formula & space group & functional & remark & result \\
\hline
Na2AgCd2O2F3 & P4/nmm & r2SCAN meta-GGA & - & magnetic moment per atom 0.00 μ_B/atom \\
CeNb2O6 & Cmmm & DFT (PBEsol) & - & f → unoccupied band transition energy within Hubbard-I 3.5 eV \\
Fe$_{3}$Pd & Fm$\bar{3}$m, no. 225 & r2SCAN meta-GGA & - & largest atom-resolved magnetic moment 3.17 Bohr magnetons; saturation magnetic polarisation J$_{s}$ 2.08 T; absolute spin polarisation at the Fermi level 57 %; energy of the lowest non-ferromagnetic order relative to the ferromagnetic state 129.1 meV per magnetic atom \\
EuMnB$_{4}$ & Cmmm, no. 65 & r2SCAN meta-GGA & the magnetic order is undecided & largest atom-resolved magnetic moment 6.40 Bohr magnetons; saturation magnetic polarisation J$_{s}$ 0.00 T; absolute spin polarisation at the Fermi level 0.0 %; energy of the lowest non-ferromagnetic order relative to the ferromagnetic state -80 meV per magnetic atom \\
TaON & Pmn21 & r2SCAN meta-GGA & - & ΔH$_{f}$ -2.08 eV per atom \\
TlMo$_{3}$Se$_{3}$ & P6$_{3}$/m, no. 176 & r2SCAN+rVV10 & - & atomic volume 22.4 Å³ per atom \\
barium manganese arsenide & P$\bar{3}$m1, no. 164 & r2SCAN+rVV10 & - & mass per unit volume 5.34 g/cc; energy relative to the most stable decomposition products 92 meV per atom; E$_{coh}$ per atom 3.96 eV per atom \\
K$_{3}$Sc$_{2}$V$_{2}$F$_{13}$ & I4/mmm, no. 139 & r2SCAN+U & - & magnetic moment per atom 0.00 μ_B/atom \\